First-principles data

compound  symmetry  system  method  remark  result
CrZnAl2  I-4m2  on the lattice of WZnAl2  WC  -  net moment 0.00 μB/atom
InAl₃SbAs₃  P3m1  -  HSE06 hybrid DFT  -  volume 25.8 Å³/atom
InAl4SbAs4  R3m  -  MS2  doubtful  mean electron mass 0.35 m_e
BeAg₂TiSe₄  I-4  at p = 3 GPa  TPSS  -  computed band gap 1.08 eV
ScHfZr₃  Cm  biaxially strained by +2.4% in the (001) plane  HSE06 hybrid DFT  without LO-TO splitting  top optical phonon 186 cm-1
Mg₂ZnHgS₄  P-42m  -  r2SCANh  -  computed smallest direct gap 2.766 eV
In₆P₃AsSb₂  P3m1  -1.5% axial strain in the [1-100] direction  DFT (PBEsol)  -  energy relative to the unstrained cell 1.174 meV/atom; uniaxial stress, positive in tension -0.951 GPa
CsYRuH₆  F-43m  -  DFT (PBEsol)  -  volume 12.4 Å³/atom